Computed values

DFT-HSE06 run on Ta2WIr (Fm-3m) finished: DOS within ~0.2 eV of EF = 0.531 states/eV per atom, ⟨vF⟩ = 5.078 10⁵ m/s, Hill-averaged shear modulus GH = 133.3 GPa, VRH-averaged elastic modulus E = 345.8 GPa, C11 = 457.9 GPa, C12 = 196.3 GPa
DFT-r2SCAN run on ZrCuIn (P63mc) finished: DOS within ~0.2 eV of EF = 0.266 states/eV per atom
DFT-HSE06 run on Hf2SiAs3 (P-4m2) finished: DOS within ~0.2 eV of EF = 0.225 states/eV per atom
GAM run on PbGe4C (P3m1) finished: DOS within ~0.2 eV of EF = 0.280 states/eV per atom
LDA (VWN) run on LuCu4Ga (Cmmm) finished: DOS within ~0.2 eV of EF = 0.456 states/eV per atom
optPBE-vdW run on SrCu2 (Fd-3m) finished: DOS within ~0.2 eV of EF = 0.612 states/eV per atom
r2SCAN+SOC run on Mo2BSn (P63/mmc) finished: DOS within ~0.2 eV of EF = 0.604 states/eV per atom
DFT-HSE06 run on Ge2Sn (P4/nmm), on the lattice of Ni2Sn finished: DOS within ~0.2 eV of EF = 0.272 states/eV per atom
mBEEF run on ZrTaC (R3m), on the lattice of TiTaC finished: DOS within ~0.2 eV of EF = 0.576 states/eV per atom, ⟨vF⟩ = 4.412 10⁵ m/s, isotropically averaged Drude plasma energy = 5.208 eV, ωp (basal plane) = 5.026 eV, intraband plasma energy for polarisation parallel to the c axis = 5.553 eV, product of resistivity and electron mean free path, averaged over directions = 9.782 10⁻¹⁶ Ω m²
r2SCAN+SOC run on ZrTaSeTe3 (P3m1), -0.5% biaxial strain in the (0001) plane finished: DOS within ~0.2 eV of EF = 0.486 states/eV per atom
DFT-r2SCAN run on YTi2Ru3 (P4/mmm) finished: DOS within ~0.2 eV of EF = 0.325 states/eV per atom
DFT-HSE06 run on RuIr2 (I4/mmm), on the lattice of RuPt2 finished: DOS within ~0.2 eV of EF = 0.699 states/eV per atom, ⟨vF⟩ = 7.628 10⁵ m/s
DFT-PBEsol run on TaNiCu4 (F-43m), on the lattice of TaPtCu4 finished: DOS within ~0.2 eV of EF = 0.642 states/eV per atom
MS2 run on tungsten(IV) oxide (Fm-3m), -1% biaxial strain in the (001) plane finished: DOS within ~0.2 eV of EF = 1.397 states/eV per atom, ⟨vF⟩ = 1.920 10⁵ m/s
BEEF-vdW run on TiNb2Sn (P4_2/mmc) finished: DOS within ~0.2 eV of EF = 1.665 states/eV per atom
DFT-r2SCAN run on BaAl2Zn2 (I4/mmm) finished: DOS within ~0.2 eV of EF = 0.383 states/eV per atom, Hill-averaged shear modulus GH = 38.30 GPa, VRH-averaged elastic modulus E = 92.56 GPa, C11 = 111.7 GPa, C12 = 8.38 GPa, C13 = 39.04 GPa
TM run on beta-Sn (I41/amd), -3.6% uniaxial strain along [100] finished: DOS within ~0.2 eV of EF = 0.448 states/eV per atom, ⟨vF⟩ = 13.25 10⁵ m/s, applied uniaxial stress (σ > 0 for tension) = -0.686 GPa
HSE03 run on L10 NiFe, +1.5% biaxial strain in the (110) plane finished: DOS within ~0.2 eV of EF = 0.362 states/eV per atom, DOS spin polarization near EF = -38.82 %, maximum local spin moment = 3.429 μ_B, strain energy Es = 16.46 meV atom⁻¹, average in-plane stress (tensile positive) = 4.588 GPa [experiment: unstrained Fe0.5Ni0.5 (alloy, Fm-3m): ordered moment = 2.54 μB (single crystal, for Fe, 300 K, disordered, neutron scattering)]
HISS run on Nb6MoRh (Cmmm) finished: DOS within ~0.2 eV of EF = 0.524 states/eV per atom
MS-PBEl run on Ge2Si3C3 (P3m1), +4.5% shear strain between [11-20] and [1-100] finished: DOS within ~0.2 eV of EF = 0.229 states/eV per atom, strain energy Es = 8.793 meV atom⁻¹, τ_shear = 4.968 GPa
DFT-PBEsol run on Ca3CoO6 (C2/m) finished: DOS within ~0.2 eV of EF = 0.625 states/eV per atom, DOS spin polarization near EF = -98.74 %, maximum local spin moment = 1.485 μ_B
HSE12+SOC run on V2Se (P4/nmm) finished: DOS within ~0.2 eV of EF = 0.504 states/eV per atom
WC run on MgGa3 (Pm-3m) finished: DOS within ~0.2 eV of EF = 0.352 states/eV per atom, ⟨vF⟩ = 12.49 10⁵ m/s
WC run on trigonal barium silicide finished: DOS within ~0.2 eV of EF = 0.371 states/eV per atom, ⟨vF⟩ = 5.882 10⁵ m/s